Simulation summary

formula	symmetry	system	theory	remark	Δρ⊥/ρ0 (orbital, averaged over three axes, Bλ = 100 T·nm) [%]	Δρ⊥/ρ0 (orbital, averaged over three axes, Bλ = 1000 T·nm) [%]	ordinary (orbital) longitudinal magnetoresistance averaged over three axes at a field–mean-free-path product of 100 T nm [%]	ordinary (orbital) longitudinal magnetoresistance averaged over three axes at a field–mean-free-path product of 1000 T nm [%]
PdSbSe	P213	r2SCAN structure	r2SCAN + Boltzmann transport with a constant mean free path	not checked against measurements	1.8	60	0.86	24
AgCsCl3	I4/mmm	cell and coordinates from the r²SCAN meta-GGA	HSE06 + Boltzmann transport with a constant mean free path	not checked against measurements; without dispersion, so weakly bound layers or chains may lie too far apart	1.6	55	0.27	5.0
PdYSi	Pmmn	relaxed using the r2SCAN functional, a the shortest axis and b the longest	PBEsol + Boltzmann transport with a constant mean free path	not checked against measurements	2.5	48	0.96	13
body-centered cubic Hg	-	cell and coordinates from the r²SCAN meta-GGA	r2SCAN + SOC + Boltzmann transport with a constant mean free path	not checked against measurements; the lattice has imaginary phonons at 295 K in one or more functionals	0.89	40	0.39	15
YPd2Ga	Pnma	r2SCAN structure, axes c < b < a	PBEsol + Boltzmann transport with a constant mean free path	not checked against measurements	2.9	65	1.5	26
InCuPt2	P4/mmm	cell and coordinates from the r²SCAN meta-GGA	PBEsol + Boltzmann transport with a constant mean free path	not checked against measurements	2.2	58	1.0	22
CuYAs2	P4/nmm	cell and coordinates from the r²SCAN meta-GGA	r2SCAN + SOC + Boltzmann transport with a constant mean free path	not checked against measurements	1.3	47	0.31	4.7
YPtIn	P-62m	r2SCAN structure	PBEsol + Boltzmann transport with a constant mean free path	not checked against measurements	2.4	52	1.1	19
beta-YAl3	R-3m	r2SCAN structure	r2SCAN + SOC + Boltzmann transport with a constant mean free path	not checked against measurements	2.7	66	1.4	35
D023 TlPd3	-	cell and coordinates from the r²SCAN meta-GGA	r2SCAN + SOC + Boltzmann transport with a constant mean free path	not checked against measurements	3.1	97	2.2	65
NaPb3	Pm-3m	r2SCAN structure	r2SCAN + SOC + Boltzmann transport with a constant mean free path	not checked against measurements	1.8	38	0.74	19
TlPt5P	P4/mmm	cell and coordinates from the r²SCAN meta-GGA	HSE06 + Boltzmann transport with a constant mean free path	not checked against measurements	1.2	44	0.32	9.2